First-principles data

LiSrCaAlSbSe2 [R-3m] / r2SCAN / formation energy -1.51 eV per atom
Ba4AcIn2SnO10 [P4/mmm] / PBEsol / formation energy -2.37 eV per atom
In4GaAs5 [R3m] / r²SCAN+rVV10 / formation energy -0.36 eV per atom
V5B12 [P6/mmm] / PBEsol / formation energy -0.67 eV per atom
anticotunnite dilithium oxide / r2SCAN / formation energy -1.89 eV per atom; vs observed: Li2O (fluorite type, Fm-3m): formation enthalpy -142.4 kcal/mol (298 K)
Au2Al3Ge [R3m] / r2SCAN / formation energy -0.31 eV per atom
AgMg8Cd7Te16 [Pm] / r2SCAN / formation energy -0.76 eV per atom
Ba3PbBi4O12 [R-3] / r2SCAN / formation energy -1.77 eV per atom
LaAuO2 [R-3m] / HSE06 / formation energy -2.26 eV per atom
Ti4TaN6 [C2/m] / r2SCAN / formation energy -1.71 eV per atom
trizinc divanadate (Zn3V2O8) [P4332] / r²SCAN+U / formation energy -2.07 eV per atom
Li3Zn2In3Se4S4 [P21/m] / r²SCAN+rVV10 / formation energy -1.00 eV per atom
Ca3Pb3Bi6Te16 [R-3m] / r²SCAN+rVV10 / formation energy -0.60 eV per atom
Li13Zn11N12 [P3m1] / r2SCAN / formation energy -0.39 eV per atom
CaTh2N3 [P-3m1] / r²SCAN+rVV10 / formation energy -1.71 eV per atom
guanajuatite (bismuth triselenide) / r2SCAN / formation energy -0.42 eV per atom; vs observed: Bi2Se3 (R-3m): formation enthalpy -139.95 kJ/mol
La2AlO3N [I4mm] / r2SCAN / formation energy -3.05 eV per atom
InAlCl4 [Pnma] / HSEsol / formation energy -1.45 eV per atom
Y2ScAlO6 [P21/c] / HSE06 / formation energy -3.57 eV per atom
Cu3VTe2S2 [Cmm2] / r²SCAN+rVV10 / formation energy -0.48 eV per atom
YZr15O12N13 [R3] / r2SCAN / formation energy -2.65 eV per atom
SrW4Re2N9 [Amm2] / r2SCAN / formation energy -0.53 eV per atom
Ca12Y18ZnGe18 [R-3m] / r2SCAN / formation energy -0.83 eV per atom
BeGeSi29N40 [P1] / r2SCAN / formation energy -1.22 eV per atom